β-Y2NCl3 (C2/m), +1.2% uniaxial strain along [010]; PET-OMAD-S (machine-learned potential); strain energy E_s: 0.852 meV/atom; uniaxial stress (+ tensile, − compressive): 1.013 GPa
WPd₆Ga intermetallic (P4/mmm, tetragonal), +2% biaxial strain in the (100) plane, other dimensions held; MACE-MPA-0 (machine-learned potential); strain energy E_s: 13.88 meV/atom; average of the two in-plane principal stresses (tension taken as positive): 6.908 GPa
sodium octafluorotantalate (C2/c, monoclinic), -1% biaxial strain in the (100) plane; r2SCAN; strain energy E_s: 0.920 meV/atom; average of the two in-plane principal stresses (tension taken as positive): -0.830 GPa
TaLaSrBaO₆ (Cm, monoclinic), -3% uniaxial strain along [001]; MACE-MPA-0 (machine-learned potential); strain energy E_s: 7.061 meV/atom; uniaxial stress (+ tensile, − compressive): -4.642 GPa
hexaindium heptasulfide (P2₁/m, monoclinic), -1.5% biaxial strain in the (010) plane; r2SCAN; strain energy E_s: 2.969 meV/atom; average of the two in-plane principal stresses (tension taken as positive): -1.305 GPa
ordered Ta₀.₅Nb₀.₅I₃Br (C2, monoclinic), -1.5% uniaxial strain along [010]; rVV10; strain energy E_s: 1.592 meV/atom; uniaxial stress (+ tensile, − compressive): -1.003 GPa
KLaSn₂O₆ (potassium lanthanum tin oxide) (P4/mmm, tetragonal), +2.4% uniaxial strain along [100]; vdW-DF-cx; strain energy E_s: 5.972 meV/atom; uniaxial stress (+ tensile, − compressive): 5.648 GPa
Ba₂WCuO₆ (barium tungsten copper oxide) (I4/mmm, tetragonal), +2% biaxial strain in the (001) plane, other dimensions held; SevenNet-0 (machine-learned potential); strain energy E_s: 9.670 meV/atom; average of the two in-plane principal stresses (tension taken as positive): 5.144 GPa
TaNbPd (P4/nmm), -3% biaxial strain in the (001) plane; PET-OMat-S (machine-learned potential); strain energy E_s: 26.50 meV/atom; average of the two in-plane principal stresses (tension taken as positive): -8.096 GPa
ordered Mn₈Sn₀.₅Ge₀.₅ (C2/m, monoclinic), +3.6% uniaxial strain along [010], other dimensions held; PBEsol; strain energy E_s: 16.00 meV/atom; uniaxial stress (+ tensile, − compressive): 12.13 GPa
CaFeNiSi₂ (calcium iron nickel silicide) (I4̄m2, tetragonal), -1% biaxial strain in the (001) plane; r2SCAN-L; strain energy E_s: 2.554 meV/atom; average of the two in-plane principal stresses (tension taken as positive): -2.602 GPa
RePd₆Au₂ intermetallic (C2/m, monoclinic), +1% biaxial strain in the (010) plane; PET-OMat-S (machine-learned potential); strain energy E_s: 1.609 meV/atom; average of the two in-plane principal stresses (tension taken as positive): 1.625 GPa
AgIn₈Bi₂ intermetallic (C2/m, monoclinic), -3.6% biaxial strain in the (100) plane, other dimensions held; PBEsol (remark: doubtful); strain energy E_s: 24.68 meV/atom
BaAg2GeS3Se (P21), -3% biaxial strain in the (100) plane, other dimensions held; r2SCAN; strain energy E_s: 16.55 meV/atom; average of the two in-plane principal stresses (tension taken as positive): -3.674 GPa
In₂PtGeO₆ (R3, rhombohedral), +3.6% uniaxial strain along [0001], other dimensions held; r2SCAN; strain energy E_s: 9.701 meV/atom; uniaxial stress (+ tensile, − compressive): 7.224 GPa
rock-salt CaO (Fm-3m), +2.4% uniaxial strain along [110], other dimensions held; PBEsol; strain energy E_s: 5.062 meV/atom; uniaxial stress (+ tensile, − compressive): 4.956 GPa
ordered PbMg₀.₅Cd₀.₅SnSe₃ (C2, monoclinic), -1.5% biaxial strain in the (010) plane; PBEsol; strain energy E_s: 4.019 meV/atom; average of the two in-plane principal stresses (tension taken as positive): -1.621 GPa
CrB-type NbB (Cmcm), +1% biaxial strain in the (010) plane; PET-MAD-S 1.6 (machine-learned potential); strain energy E_s: 3.875 meV/atom; average of the two in-plane principal stresses (tension taken as positive): 5.444 GPa
Na₂SiSe₃ (Cmc2₁, orthorhombic), -1% biaxial strain in the (001) plane; PET-OMat-S+D3(BJ) (machine-learned potential); strain energy E_s: 1.157 meV/atom; average of the two in-plane principal stresses (tension taken as positive): -0.698 GPa
TiV₂NiSi₂ (titanium vanadium nickel silicide) (R3̄m, rhombohedral), -1.5% biaxial strain in the (0001) plane; PET-OMat-S (machine-learned potential); strain energy E_s: 3.043 meV/atom; average of the two in-plane principal stresses (tension taken as positive): -2.174 GPa
Nb₃Zr₂W₃ intermetallic (Immm, orthorhombic), +2.4% shear strain between [100] and [001]; CHGNet 0.3.0 (machine-learned potential); strain energy E_s: 1.352 meV/atom; shear stress: 0.924 GPa
Hg4SSeTe2 (I-4), +2.4% biaxial strain in the (100) plane, other dimensions held; N12; strain energy E_s: 9.108 meV/atom; average of the two in-plane principal stresses (tension taken as positive): 1.937 GPa
Cs2KYBr6 (Fm-3m), +2.4% biaxial strain in the (001) plane; PBEsol; strain energy E_s: 4.647 meV/atom; average of the two in-plane principal stresses (tension taken as positive): 0.807 GPa
Sr3Ga3Ge2TaO14 (P321), +3% biaxial strain in the (0001) plane, other dimensions held; PBEsol (remark: doubtful: two programs disagree under PBEsol); strain energy E_s: 14.71 meV/atom
stibnite-type bismuth trisulfide, -1% uniaxial strain along [001]; CHGNet 0.3.0+D3(BJ) (machine-learned potential); strain energy E_s: 0.162 meV/atom; uniaxial stress (+ tensile, − compressive): -0.221 GPa
Ti₄WCu₃ intermetallic (P4/mmm, tetragonal), -4.5% biaxial strain in the (100) plane; CHGNet 0.3.0 (machine-learned potential); strain energy E_s: 10.39 meV/atom; average of the two in-plane principal stresses (tension taken as positive): -2.255 GPa
BeNaKGeCl₆ (R3, rhombohedral), -2% biaxial strain in the (0001) plane; PET-OMat-S+D3(BJ) (machine-learned potential); strain energy E_s: 1.446 meV/atom; average of the two in-plane principal stresses (tension taken as positive): -0.436 GPa
B20 chromium monogermanide, -3% biaxial strain in the (001) plane, other dimensions held; PBEsol (remark: doubtful); strain energy E_s: 35.21 meV/atom
Ir₃Co intermetallic (I4/mmm, tetragonal), +2% uniaxial strain along [001], other dimensions held; MACE-MPA-0 (machine-learned potential); strain energy E_s: 9.144 meV/atom; uniaxial stress (+ tensile, − compressive): 10.44 GPa
ordered HfPtS₁.₅Se₂.₅ (P3m1, trigonal), +2% uniaxial strain along [1-100], other dimensions held; r2SCAN+D3(BJ); strain energy E_s: 4.024 meV/atom; uniaxial stress (+ tensile, − compressive): 2.944 GPa
La₂YbO₄I (P4/mmm, tetragonal), +3% biaxial strain in the (001) plane, other dimensions held; r2SCAN (remark: 4f levels left out); strain energy E_s: 21.69 meV/atom; average of the two in-plane principal stresses (tension taken as positive): 5.843 GPa
WInO₄ (tungsten indium oxide) (P3̄m1, trigonal), -3% biaxial strain in the (10-10) plane, other dimensions held; PBEsol; strain energy E_s: 10.66 meV/atom; average of the two in-plane principal stresses (tension taken as positive): -3.010 GPa